Simulation summary

cubic Co in No. 225, free-standing (110) slab, 0.49 nm thick,, 4 atomic layers, 300 K, current along [001] by DFT-PBEsol (remark: not checked against measurements) -> ballistic conductance per unit width 8.55 G₀/nm, area-specific ballistic conductance G<sub>bal</sub>/A 1.35 ×10¹⁵ S/m², ballistic conductance per unit area relative to bulk 0.776, electrical conductivity normalized to the bulk value for the same constant relaxation time 0.825, G↑/(G↑ + G↓) in the ballistic limit (↑ = majority spin) 38 %
AlN, Li-for-Al substitution, charge -2, no free-carrier scattering, 1e20 defects/cm³, averaged over directions by r2SCAN + T-matrix and Boltzmann transport (remark: this method missed its lab check on dopants that give free carriers; the defect's scattering is probably a little low) -> κ<sub>L</sub> reduction at 300 K 35 %, defect-induced thermal resistivity at 300 K 1.6 m K/kW
monoclinic Ga<sub>2</sub>O<sub>3</sub>, Fe at an interstitial site by DFT-HSE06 (remark: a lower state may be missing; less sure for a partly filled d or f shell; the host's gap may be too narrow; this method missed its lab check) -> ε(+3/+2) − E<sub>v</sub> 2.10 eV, E<sub>c</sub> − ε(+3/+2) 2.12 eV, ε(+2/+1) − E<sub>v</sub> 3.45 eV, E<sub>c</sub> − ε(+2/+1) 0.77 eV
4-atom Ru nucleus on low-cristobalite SiO<sub>2</sub>(101) covered with 4.9 Si-CH<sub>3</sub> moieties per nm², lowest form found, unreacted with the surface by HSE06+D3(BJ)//r2SCAN+rVV10 (remark: the same calculation in r2SCAN+rVV10 missed its lab check; rests on an intact structure that is metastable against reacting with the surface) -> island binding energy per atom with respect to well-separated adatoms (> 0 if bound) 1.78 eV, binding energy per atom relative to free atoms (positive = bound) 2.38 eV, energy cost of dividing into two surface-bound clusters with 2 and 2 atoms 4.01 eV
layered hexagonal (held flat) AlN with Lu on 8.33% of the cation sites, clamped to the wurtzite phase's (0001) plane at +1% biaxial strain, one quasi-random Al44Lu4N48 cell by r2SCAN+rVV10 -> Bader charge of Al (average) 2.52 e, Bader charge of Lu (average) 1.90 e, Bader charge of N (average) -2.47 e
monoclinic ZrO<sub>2</sub>, H at an interstitial site complexed with an O interstitial, charge 0, spin 1/2, about C1 symmetry, nucleus: O with 1 O at 2.04 Å, 3 Zr at 2.20 to 2.22 Å and 1 H at 2.31 Å, with the most spin by PBEsol on HSE06 geometries (remark: this charge is never the stable one) -> ¹⁷O isotropic hyperfine coupling constant -28.1 MHz, ¹⁷O axial hyperfine parameter b with A∥ = a + 2b -93.9 MHz, C<sub>Q</sub>(¹⁷O) -8.07 MHz, atomic spin population (Voronoi partitioning) 0.585 electrons
a bilayer of α-In2Se3 (fourfold side down) on α-In2Se3 (fourfold side up) in AcBbA BcCaB stacking, under a vertical pressure of 2 GPa, sites lettered from the bottom, anions in capitals by optB86b-vdW (remark: not checked against measurements; a layer's own planes slip at some shifts, so it may keep its form only by symmetry) -> VBM energy with the top-side vacuum level set to zero -6.481 eV, conduction band minimum relative to the top vacuum level -5.981 eV
one Pd atom on free-standing graphene with a divacancy whose 4 rim atoms are replaced by N and O in turn by RPBE on r2SCAN+rVV10 geometries (remark: not checked against measurements; may not be converged; leaving the opening costs more) -> E<sub>b</sub> for penetration through the sheet, from the most stable site 0.11 eV
gaseous tris(trimethylsilyl)antimony (Sb(SiMe3)3), Sb atom (bonded to 3 Si), isolated molecule by r2SCAN on r2SCAN+rVV10 geometries -> Bader effective charge of antimony in the ground state -0.43 e, net Bader charge of the core-ionized antimony atom, core-hole charge included -0.74 e
amorphous In-Ga-Zn-O (In:Ga:Zn = 2:1:1), O atom (bonded to 1 In, 1 Ga and 2 Zn; 3.87 Å from the defect) at interstitial H (charge -1; as H on metal; nearest metals In at 1.8 Å, In at 1.9 Å, Ga at 2.8 Å, In at 3.4 Å and Ga at 3.5 Å) by LAK on r2SCAN geometries (remark: such values missed their lab check; a learned potential made the glass; usually not the lowest form at this charge) -> ¹⁷O quadrupolar coupling constant C_Q -2.79 MHz
clean CoSi<sub>2</sub>(111) with the surface stacking sequence Si/Co/Si, Cl atom (bonded to S; one of 2 alike) of intact adsorbed SOCl2, coverage 0.91 per nm² by RPBE ΔSCF on r2SCAN+rVV10 geometries (remark: not checked against measurements; at best metastable, as a reacted form is lower) -> chemical shift of the chlorine 2p3/2 binding energy relative to chlorine bonded to sulfur in SOCl<sub>2</sub> vapour, corrected by adding the work function of the adsorbate-free surface -3.42 eV
the reactant complex of the gas-phase ligand exchange Ni(CH2CHCH2)Cp + AlCl3 → NiCpCl + Al(CH2CHCH2)Cl2, singlet by ωB97X-D3(BJ) (remark: spin-contaminated) -> ΔS with respect to the free reactants at 298 K and 1 bar -182.2 J/(mol K), r(Ni–Al) for the extra bond linking the two reactants 2.62 Å, MBO(Ni–Al) for the additional bond between reactants 1 and 2 0.24, r(C–Al) for the extra bond linking the two reactants 2.67 Å, Hirshfeld charge of the first reactant fragment 0.34 e
CH3CHCH2 adsorbed on Mo(321) by r2SCAN+rVV10//rev-vdW-DF2 (remark: the same calculation in rev-vdW-DF2 missed its lab check on binding energies) -> free energy of adsorption with harmonic vibrational contributions at 200 °C and 10 Pa -0.79 eV, free energy of adsorption with harmonic vibrational contributions at 300 °C and 10 Pa -0.52 eV, free energy of adsorption with harmonic vibrational contributions at 400 °C and 10 Pa -0.26 eV
aqueous [Zn(H2NSO3)(H2O)5]⁺, octahedral, singlet, ligand bound by 1 amide N; ligand, in any protonation state: sulfamate by ωB97M-V/SMD//B3LYP-D4 with no outer waters -> energy of the highest occupied molecular orbital -10.637 eV, LUMO energy (may be a diffuse state) 0.382 eV, gas-to-solution transfer energy (continuum solvent model) -449.4 kJ/mol, dipole moment about the center of mass 22.16 D
hydroxylated w-ZnO(0001) with a bridging OH coverage of 5.6 nm⁻², surface O atom (bonded to H and Zn, and to Sn of the adsorbate; donating an H bond to O; 0.5 Å above the adsorbate-free surface's top heavy atom) beside the adsorbed product of the step O-H* + Sn(NMe2)4 → O-Sn(NMe2)3* + HNMe2, coverage 0.92 per nm² by r2SCAN ΔSCF on r2SCAN+rVV10 geometries (remark: its lab check passed, but had no case like this; the slab has an unscreened polarization field; the product may have lower forms) -> final-state (screening) contribution to the O 1s binding energy shift from the substrate line 0.84 eV
a-InGaZnO<sub>4</sub> cooled at a rate of 270 × 10¹² K/s, O atom (neighbours Zn at 1.98 Å (which has 4 O), Zn at 2.18 Å (4 O), In at 2.21 Å (6 O), In at 2.25 Å (6 O); 1.75 Å from the defect) at an O vacancy holding one H (charge +1; as H on metal; the missing O was bonded to 1 In, 1 Ga and 2 Zn; nearest metals Ga at 1.9 Å, Zn at 2.0 Å, In at 2.1 Å, Zn at 2.6 Å and Ga at 3.5 Å) by DFT-r2SCAN (remark: such values missed their lab check; a learned potential made the glass) -> ¹⁷O quadrupolar coupling constant C_Q -3.58 MHz, EFG tensor asymmetry 0.49